Crystal & System & Theory & Remark & ⁶⁷Zn quadrupole coupling constant (C_Q) [MHz] \\
\hline
low-density amorphous InGaZnO$_{4}$ (5.53 g/cm³) & Zn atom (bonded to 4 O at 1.91 to 2.20 Å), defect-free quenched configuration #4 & LAK on r2SCAN geometries & such values missed their lab check; a learned potential made the glass & -38.8 \\